Simulation summary

Calculations on a ferroelectric Pca2_1 Hf₀.₅Zr₀.₅O₂(001) film sandwiched between W(110) electrodes under short-circuit conditions (8 cation planes thick, ordered alloy, bcc W strained to fit the film, single domain, polarization counted from cubic fluorite, with Sn in place of all the outermost cations at its top interface, at the bottom electrode) with LDA on r²SCAN+rVV10 geometries (remark: the same calculation in r2SCAN+rVV10 missed its lab check; an interface reacted; includes any change in the interface's bonding) yield a ΔΦB for electrons (P away from electrode − P toward electrode) of -0.26 eV. With RPBE on r²SCAN+rVV10 geometries, we obtain for a slab of Pca2_1 Hf₀.₅Zr₀.₅O₂(001) in contact on both sides with the Si face of short-circuited CoSi₂(001) electrodes (8 cation planes thick, ordered alloy, fluorite-type CoSi2 strained to fit the film, abrupt single-domain model, polarization counted from cubic fluorite, with 1/2 H added for each outermost cation at its top interface, at the top electrode) (remark: the same calculation in r2SCAN+rVV10 missed its lab check; the electrode is strained by up to 5.1%; includes any change in the interface's bonding) a ΔΦB for electrons (P away from electrode − P toward electrode) of 0.34 eV. Calculations on a Pca2_1 Hf₀.₅Zr₀.₅O₂(111) ferroelectric capacitor with Ir(111) electrodes under short-circuit boundary conditions (6 cation planes thick, ordered alloy, fcc Ir strained to fit the film, abrupt single-domain model, polarization counted from cubic fluorite, with 1/2 H added for each outermost cation at its top interface, at the bottom electrode) with TASK on r²SCAN+rVV10 geometries (remark: the same calculation in r2SCAN+rVV10 missed its lab check; includes any change in the interface's bonding) yield a ΔΦB for electrons (P away from electrode − P toward electrode) of -0.19 eV. With PBEsol on r²SCAN+rVV10 geometries, we obtain for a shorted capacitor of wurtzite Ga0.67Sc0.33N (0001) between Hf(0001) electrodes (8 cation planes thick, ordered alloy with zigzag chains of the rarer cation, hcp Hf strained to fit the film, single domain) (remark: the same calculation in r2SCAN+rVV10 missed its lab check; an interface reacted; rough, as the potential in the film isn't linear; includes any change in the interface's bonding) a ΔΦB for electrons (P away from electrode − P toward electrode) of -0.37 eV. Calculations on a Pca2_1 HfO₂(111) ferroelectric capacitor with Ag(111) electrodes under short-circuit boundary conditions (6 cation planes thick, fcc Ag strained to fit the film, abrupt single-domain model, polarization counted from cubic fluorite) with r²SCAN+rVV10 (remark: this method missed its lab check; the electrode is strained by up to 7.0%; an electrode reconstructed; includes any change in the interface's bonding) yield a ΔΦB for electrons (P away from electrode − P toward electrode) of 0.58 eV and an effective screening length of 0.105 Å. With LDA on r²SCAN+rVV10 geometries, we obtain for a ferroelectric Pca2_1 HfO₂(001) film sandwiched between Mo(110) electrodes under short-circuit conditions (8 cation planes thick, bcc Mo strained to fit the film, abrupt single-domain model, polarization counted from cubic fluorite, with 1/2 O removed and 1/2 N added for each outermost cation at its top interface, at the bottom electrode) (remark: the same calculation in r2SCAN+rVV10 missed its lab check; includes any change in the interface's bonding) a ΔΦB for electrons (P away from electrode − P toward electrode) of -0.52 eV. With LDA on r²SCAN+rVV10 geometries, we obtain for a ferroelectric Pca2_1 Hf₀.₅Zr₀.₅O₂(001) film sandwiched between Mo(110) electrodes under short-circuit conditions (8 cation planes thick, ordered alloy, bcc Mo strained to fit the film, abrupt single-domain model, polarization counted from cubic fluorite, with Al in place of the metal of the electrode's first plane at its top interface, at the top electrode) (remark: the same calculation in r2SCAN+rVV10 missed its lab check; an electrode reconstructed; includes any change in the interface's bonding) a ΔΦB for electrons (P away from electrode − P toward electrode) of 0.58 eV. With RPBE on r²SCAN+rVV10 geometries, we obtain for a ferroelectric Pca2_1 ZrO₂(001) film sandwiched between W(110) electrodes under short-circuit conditions (8 cation planes thick, bcc W strained to fit the film, abrupt single-domain model, polarization counted from cubic fluorite, with 1/2 O removed and 1/2 F added for each outermost cation at its top interface, at the top electrode) (remark: the same calculation in r2SCAN+rVV10 missed its lab check; includes any change in the interface's bonding) a ΔΦB for electrons (P away from electrode − P toward electrode) of -0.14 eV. Calculations on a shorted capacitor of polar (Pca21) Hf0.5Zr0.5O2 (001) between N-ended TiN(111) electrodes (8 cation planes thick, ordered alloy, rock-salt TiN strained to fit the film, abrupt single-domain model, polarization counted from cubic fluorite) with r²SCAN+rVV10 (remark: this method missed its lab check; an electrode reconstructed; includes any change in the interface's bonding) yield a ΔΦB for electrons (P away from electrode − P toward electrode) of -1.51 eV and an effective screening length of -0.092 Å. Calculations on a Pca2_1 Hf₀.₅Zr₀.₅O₂(111) ferroelectric capacitor with Pt(111) electrodes under short-circuit boundary conditions (6 cation planes thick, ordered alloy, fcc Pt strained to fit the film, abrupt single-domain model, polarization counted from cubic fluorite, with 1/2 O added and 1/2 H added for each outermost cation at its top interface, at the top electrode) with RPBE on r²SCAN+rVV10 geometries (remark: the same calculation in r2SCAN+rVV10 missed its lab check; an electrode reconstructed; includes any change in the interface's bonding) yield a ΔΦB for electrons (P away from electrode − P toward electrode) of 0.16 eV. Calculations on ferroelectric orthorhombic (Pca2_1) Hf₀.₅Zr₀.₅O₂(001) sandwiched between RuAl(110) electrodes under short-circuit conditions (8 cation planes thick, ordered alloy, CsCl-type RuAl strained to fit the film, abrupt single-domain model, polarization counted from cubic fluorite, with 1/2 N added for each outermost cation at its top interface, at the top electrode) with PBEsol with a finer k-mesh on r²SCAN+rVV10 geometries (remark: the same calculation in r2SCAN+rVV10 missed its lab check; includes any change in the interface's bonding) yield a ΔΦB for electrons (P away from electrode − P toward electrode) of 0.33 eV. With PBEsol with a finer k-mesh on r²SCAN+rVV10 geometries, we obtain for an MFM capacitor of P4mm-phase PbTiO₃ (001) with its O-terminated IrO₂(110) top and bottom electrodes shorted (11 cation planes thick, ending in TiO2, rutile IrO2 strained to fit the film, abrupt single-domain model) (remark: the same calculation in r2SCAN+rVV10 missed its lab check; an electrode reconstructed; a band edge is near the Fermi level in r2SCAN+rVV10, so carriers may spill into the film; includes any change in the interface's bonding) a ΔΦB for electrons (P away from electrode − P toward electrode) of 0.45 eV. With RPBE on r²SCAN+rVV10 geometries, we obtain for a shorted capacitor of tetragonal (P4mm) PbZr0.5Ti0.5O3 (001) between Ir(001) electrodes (16 cation planes thick, ending in (Zr,Ti)O2 below and PbO above, ordered alloy, fcc Ir strained to fit the film, abrupt single-domain model, at the top electrode) (remark: the same calculation in r2SCAN+rVV10 missed its lab check; a band edge is near the Fermi level in r2SCAN+rVV10, so carriers may spill into the film; includes any change in the interface's bonding) a ΔΦB for electrons (P away from electrode − P toward electrode) of 0.08 eV. With PBEsol on r²SCAN+rVV10 geometries, we obtain for a Pca2_1 Hf₀.₅Zr₀.₅O₂(111) ferroelectric capacitor with Rh(111) electrodes under short-circuit boundary conditions (6 cation planes thick, ordered alloy, fcc Rh strained to fit the film, abrupt single-domain model, polarization counted from cubic fluorite, with 1/2 O added and 1/2 H added for each outermost cation at its top interface, at the top electrode) (remark: the same calculation in r2SCAN+rVV10 missed its lab check; includes any change in the interface's bonding) a ΔΦB for electrons (P away from electrode − P toward electrode) of -0.23 eV. With RPBE on r²SCAN+rVV10 geometries, we obtain for (0001)-oriented wurtzite Al₀.₈₆B₀.₁₄N between short-circuited nitrogen-terminated VN(111) electrodes (8 cation planes thick, ordered alloy with zigzag chains of the rarer cation, rock-salt VN strained to fit the film, single domain) (remark: the same calculation in r2SCAN+rVV10 missed its lab check; an electrode reconstructed; an interface reacted; sensitive to spin; includes any change in the interface's bonding) a ΔΦB for electrons (P away from electrode − P toward electrode) of 0.19 eV. Calculations on (0001)-oriented wurtzite Al₀.₆₇Sc₀.₃₃N between short-circuited titanium-terminated TiN(111) electrodes (8 cation planes thick, ordered alloy with zigzag chains of the rarer cation, rock-salt TiN strained to fit the film, abrupt single-domain model, with Mo in place of the metal of the electrode's first plane at its top interface, at the top electrode) with LDA on r²SCAN+rVV10 geometries (remark: the same calculation in r2SCAN+rVV10 missed its lab check; the electrode is strained by up to 5.6%; an electrode reconstructed; includes any change in the interface's bonding) yield a ΔΦB for electrons (P away from electrode − P toward electrode) of -0.71 eV. With r²SCAN+rVV10, we obtain for a ferroelectric Pca2_1 HfO₂(111) film sandwiched between Ru(0001) electrodes under short-circuit conditions (6 cation planes thick, hcp Ru strained to fit the film, abrupt single-domain model, polarization counted from cubic fluorite, with 1/2 F added for each outermost cation at its top interface, at the bottom electrode) (remark: this method missed its lab check; includes any change in the interface's bonding) a ΔΦB for electrons (P away from electrode − P toward electrode) of -0.18 eV and an effective screening length of -0.025 Å. With LDA on r²SCAN+rVV10 geometries, we obtain for a wurtzite AlN(0001) thin-film capacitor with its top and bottom Pt(111) electrodes shorted together (8 cation planes thick, fcc Pt strained to fit the film, abrupt single-domain model, with 1/3 N added for each outermost cation at its top interface, at the top electrode) (remark: the same calculation in r2SCAN+rVV10 missed its lab check; an electrode reconstructed; includes any change in the interface's bonding) a ΔΦB for electrons (P away from electrode − P toward electrode) of -0.40 eV. With LDA on r²SCAN+rVV10 geometries, we obtain for a shorted capacitor of wurtzite Al0.75Y0.25N (0001) between Co(0001) electrodes (8 cation planes thick, ordered alloy with zigzag chains of the rarer cation, hcp Co strained to fit the film, abrupt single-domain model) (remark: the same calculation in r2SCAN+rVV10 missed its lab check; includes any change in the interface's bonding) a ΔΦB for electrons (P away from electrode − P toward electrode) of -0.24 eV. Calculations on a wurtzite Al₀.₆₇Sc₀.₃₃N(0001) thin-film capacitor with its top and bottom Mo(110) electrodes shorted together (8 cation planes thick, ordered alloy with zigzag chains of the rarer cation, bcc Mo strained to fit the film, abrupt single-domain model, with 1/3 N removed for each outermost cation at its top interface, at the bottom electrode) with PBEsol with a finer k-mesh on r²SCAN+rVV10 geometries (remark: the same calculation in r2SCAN+rVV10 missed its lab check; includes any change in the interface's bonding) yield a ΔΦB for electrons (P away from electrode − P toward electrode) of -0.36 eV. With PBEsol on r²SCAN+rVV10 geometries, we obtain for a shorted capacitor of wurtzite Al0.86B0.14N (0001) between Pt(111) electrodes (8 cation planes thick, ordered alloy with zigzag chains of the rarer cation, fcc Pt strained to fit the film, abrupt single-domain model) (remark: the same calculation in r2SCAN+rVV10 missed its lab check; an electrode reconstructed; includes any change in the interface's bonding) a ΔΦB for electrons (P away from electrode − P toward electrode) of 0.04 eV. With PBEsol on r²SCAN+rVV10 geometries, we obtain for a short-circuited VN(001)/PbTiO₃(001)/VN(001) heterostructure with PbTiO₃ in the tetragonal P4mm phase (16 cation planes thick, ending in TiO2 below and PbO above, rock-salt VN strained to fit the film, abrupt single-domain model, at the bottom electrode) (remark: the same calculation in r2SCAN+rVV10 missed its lab check; the electrode is strained by up to 5.3%; sensitive to spin; carriers spilled into the film in r2SCAN+rVV10, so barriers and fields reflect a pinned band edge, not the interface; electrons in the film probably pin an interface's barrier; sensitive to the k-mesh; includes any change in the interface's bonding) a ΔΦB for electrons (P away from electrode − P toward electrode) of 0.29 eV. With PBEsol on r²SCAN+rVV10 geometries, we obtain for a wurtzite ZnO(0001) thin film sandwiched between CoAl(110) electrodes under short-circuit conditions (8 cation planes thick, CsCl-type CoAl strained to fit the film, single domain) (remark: the same calculation in r2SCAN+rVV10 missed its lab check; an interface reacted; carriers spilled into the film in r2SCAN+rVV10, so barriers and fields reflect a pinned band edge, not the interface; includes any change in the interface's bonding) a ΔΦB for electrons (P away from electrode − P toward electrode) of -0.98 eV. Calculations on a shorted ferroelectric capacitor with P4mm PbTiO₃(001) meeting the terminal Ni plane of NiAl(001) at both interfaces (16 cation planes thick, ending in TiO2 below and PbO above, CsCl-type NiAl strained to fit the film, abrupt single-domain model, at the bottom electrode) with RPBE on r²SCAN+rVV10 geometries (remark: the same calculation in r2SCAN+rVV10 missed its lab check; carriers spilled into the film in r2SCAN+rVV10, so barriers and fields reflect a pinned band edge, not the interface; includes any change in the interface's bonding) yield a ΔΦB for electrons (P away from electrode − P toward electrode) of 1.32 eV.